[HSE06] Cs2InVBr6 (Fm-3m, #225): calculated minimum direct energy gap = 1.37 eV
[r²SCAN+rVV10] Rb2PuZrTe4 (P2/m): calculated band gap including spin-orbit coupling = 0.00 eV